- monoclinic Rb2Na2ThO4 in C2/m, monoclinic: DSH calculated max. energy gap near E_F 5.181 eV, calculated highest occupied to lowest unoccupied eigenvalue gap 5.181 eV
- trigonal Y21Se12Cl2 in P-3, trigonal, well-separated dopants: mBEEF D(E) averaged from about 0.4 eV below to about 0.4 eV above E_F 0.661 states/eV per atom
- tetragonal Ag2MnSnS4 in I-42m, tetragonal, cobalt substitutional on silver, 1 of 8 replaced: r2SCAN+rVV10 net magnetic moment of the simulation cell (spin only) 22.03 Bohr magnetons, maximum local spin moment 4.298 Bohr magnetons
- HfTiCu in P4/nmm, (110) surface, 8.6 Å film: r²SCAN E_vac − E_F 4.0 eV
- TiGaAl in I41/amd, (001) surface, 12.0 Å film: SG4 D(E) averaged from about 0.2 eV below to about 0.2 eV above E_F 0.480 states/eV per atom
- Zr2NbAg, (110)-oriented film, ~7 Å thick, outermost Ag replaced by Au: rMS-RPBEl E_vac − E_F 4.0 eV
- tetragonal SrAuZn3(100) surface in I4mm, tetragonal, 8.5 Å thick film: HISS D(E) averaged from about 0.2 eV below to about 0.2 eV above E_F 0.453 states/eV per atom
- Mn2FePtNi2 in P4mm: EV93 D(E) averaged from about 0.2 eV below to about 0.2 eV above E_F 0.661 states/eV per atom, spin polarization near E_F -54.12 %, maximum local spin moment 3.697 Bohr magnetons
- monoclinic Co2Pt5Ni5 in C2/m, monoclinic, neutral nitrogen in an interstitial position, 36-site supercell, all Δμ = 0 relative to the elemental phases: HSE06 (remark: doubtful: it includes the strain energy of another functional's geometry) formation energy E_f 1.7 eV
- tetragonal ordered GaAs0.8Sb0.2(100) surface in I-4, tetragonal, 9.1 Å thick film: r²SCAN E_vac − E_CBM 3.7 eV
- rhombohedral Cd3Hg2S2Te3(11-20) surface in R3m, rhombohedral, 6.6 Å thick film: PBEsol surface energy σ 0.2 J/m²
- hexagonal Sc3Cu2Zn3 in P-62m, hexagonal: HSE06 D(E) averaged from about 0.4 eV below to about 0.4 eV above E_F 0.623 states/eV per atom
- Ti2Ag in I4/mmm, In substituting for Ti, 1 in 18: optPBE-vdW D(E) averaged from about 0.4 eV below to about 0.4 eV above E_F 0.851 states/eV per atom
- monoclinic BaLaFeBiO6 in Cm, monoclinic, neutral native bismuth interstitial, supercell size: 30 atoms: PBEsol D(E) averaged from about 0.4 eV below to about 0.4 eV above E_F 0.354 states/eV per atom, spin polarization near E_F -43.55 %, net magnetic moment of the simulation cell (spin only) 11.12 Bohr magnetons, maximum local spin moment 3.011 Bohr magnetons
- hexagonal Cu3Sn in P6_3/mmc, hexagonal, germanium substitutional on tin, 1 of 6 replaced: HSE06 D(E) averaged from about 0.4 eV below to about 0.4 eV above E_F 0.231 states/eV per atom
- hexagonal CoNi2InSb in P-6m2, hexagonal: SCAN+rVV10 (remark: doubtful: it includes the strain energy of another functional's geometry) formation energy per atom 0.0 eV/atom
- BaMgAu2Zn, (100)-oriented film, ~9 Å thick, outermost Au replaced by Cd: HISS E_vac − E_F 3.1 eV
- YNiCuZn in R3m, (11-20) surface, 8.3 Å film: PBEsol D(E) averaged from about 0.2 eV below to about 0.2 eV above E_F 0.602 states/eV per atom
- Cd2SSe in I41/amd, (110) surface, 3.9 Å film: LDA VBM depth below vacuum 5.5 eV
- monoclinic Co2Pt2Ni7 in C2/m, monoclinic: PBEsol mean atomic volume 11 Å³/atom
- monoclinic Pt8Bi in C2/m, monoclinic: PBEsol unit-cell parameter a 9.366 Å, lattice parameter b 8.494 Å, unit-cell edge length c 3.995 Å, crystal density 20.42 g/cc, avg. NN distance r_NN 2.774 Å, average distance between Bi and its 12 nearest neighbours 2.861 Å
- 2H-molybdenum diselenide, palladium substitutional on molybdenum, 1 of 8 replaced: r2SCAN+D3(BJ) (remark: doubtful) net magnetic moment of the simulation cell (spin only) 0.375 Bohr magnetons, maximum local spin moment 0.365 Bohr magnetons
- hexagonal Ti4AuAsN2(11-20) surface in P-6m2, hexagonal, 6.1 Å thick film: PBEsol surface energy σ 2.0 J/m²
- orthorhombic cesium permanganate(001) surface, 7.9 Å thick film: HISS+SOC calculated VBM–CBM gap 4.3 eV